Simulation summary

## Zn₃InAlO₆ (R3m)
SevenNet-l3i5 (machine-learned potential) results
volume: 11.9 Å3/atom

## ordered Mg₀.₅Cd₀.₂₅Zn₀.₂₅S (C2/m)
DFT (PBEsol) results
theoretical direct band gap: 1.234 eV

## CoNi₃GeSi₃ (Pm), (001) biaxial strain, ε = +2.4%
GFN1-xTB (tight binding) results
remark: doubtful: it relaxed to a cell whose proportions differ from the given one's by over 8%
strain energy: 7.030 meV atom⁻¹
mean in-plane normal stress in the tension-positive convention: 3.542 GPa

## ordered Ta₀.₅Nb₀.₅P (Pc), +1.5% (001) biaxial strain, out-of-plane dimension fixed
SevenNet-0 (machine-learned potential) results
strain energy: 10.28 meV atom⁻¹
mean in-plane normal stress in the tension-positive convention: 6.533 GPa